Simulation summary

Formula  Space group  Theory  Result
NbIn  I4/mmm  DFT-r2SCAN  Nb 4d projected DOS at the Fermi level (states/eV per Nb atom) 1.18; In 5s projected DOS at the Fermi level (states/eV per In atom) 0.022; In 5p projected DOS at the Fermi level (states/eV per In atom) 0.20
ilmenite-type magnesium metastannate  -  DFT-r2SCAN  mean Bader charge on magnesium atoms 1.76 e; mean Bader charge on tin atoms 2.53 e; mean Bader charge on oxygen atoms -1.43 e